{"formula": "InAl2P2As", "sg": "P3m1, trigonal", "xc": "PBE+D3(BJ)", "remark": "doubtful: it includes the strain energy of another functional's geometry", "energy of formation [eV/atom]": -0.37}
{"formula": "MgZn2Se3", "sg": "Immm, orthorhombic", "xc": "MACE-MPA-0 (machine-learned potential)", "energy of formation [eV/atom]": -0.69}
{"formula": "Rb5Cl4I", "sg": "P4/mmm, tetragonal", "case": "at 1.5 GPa", "xc": "PBE", "lattice constant a [Å]": 9.340, "lattice constant c [Å]": 4.106, "density [g/cm³]": 3.227, "mean distance to the nearest neighbour [Å]": 3.309}
{"formula": "ZrSnS2Se2", "case": "sheet", "xc": "HSE03", "electron affinity [eV]": 6.10}
{"formula": "SrFeGe", "sg": "Cmcm, orthorhombic", "xc": "PBE", "largest spin moment on one atom [μB]": 2.610}
{"formula": "ZrMoN2", "sg": "P-3m1, trigonal", "xc": "r2SCAN+rVV10", "density of states within about 0.2 eV of the Fermi level [states/eV per atom]": 0.343}
{"formula": "InAlSb2", "sg": "P-4m2", "xc": "WC", "lowest optical phonon at the zone centre (negative if imaginary) [cm⁻¹]": 47.79}
{"formula": "NbO2", "sg": "I41/amd, tetragonal", "case": "at 3 GPa", "xc": "PBE", "density of states within about 0.2 eV of the Fermi level [states/eV per atom]": 0.252}
{"formula": "MoPt", "sg": "P-6m2, hexagonal", "case": "-1% biaxial strain in the (0001) plane", "xc": "PET-OMat-S (machine-learned potential)", "remark": "without LO-TO splitting", "top optical phonon [cm-1]": 206}
{"formula": "TlInAsBr", "sg": "Fmmm, orthorhombic", "case": "+3% biaxial strain in the (001) plane, other dimensions held", "xc": "PBE", "energy relative to the unstrained cell [meV/atom]": 8.485, "mean in-plane stress, positive in tension [GPa]": 1.378}
{"formula": "AgTaO3", "sg": "Pm-3m, cubic", "case": "-3% biaxial strain in the (001) plane, other dimensions held", "xc": "LDA", "lowest optical phonon at the zone centre (negative if imaginary) [cm⁻¹]": -171.2}
{"formula": "cubic LaAlO3", "sg": "Pm-3m, cubic", "xc": "r2SCAN", "remark": "doubtful: it includes the strain energy of another functional's geometry", "energy relative to the R-3c structure [meV/atom]": 1.25}
{"formula": "AuSn3", "sg": "Pm-3m, cubic", "xc": "PET-OMAD-S (machine-learned potential)", "energy of formation [eV/atom]": 0.02}
{"formula": "MnFeNi", "sg": "Cm, monoclinic", "case": "+0.75% uniaxial strain along [010]", "xc": "PBE", "calculated band gap [eV]": 0.00}
{"formula": "GeSiO4", "sg": "P21/c, monoclinic", "case": "+0.75% uniaxial strain along [001]", "xc": "rigid-ion Morse (force field)", "energy relative to the unstrained cell [meV/atom]": 0.539, "uniaxial stress, positive in tension [GPa]": 2.673}
{"formula": "NiO", "sg": "Fm-3m", "case": "-1.2% biaxial strain in the (001) plane", "experiment": "unstrained NiO (rock salt, Fm-3m): ordered moment = 2 μB (for Ni)", "xc": "LDA (VWN)", "remark": "not the ground state; doubtful", "density of states within about 0.2 eV of the Fermi level [states/eV per atom]": 0.990, "mean Fermi velocity [10⁵ m/s]": 4.003, "largest spin moment on one atom [μB]": 0.000}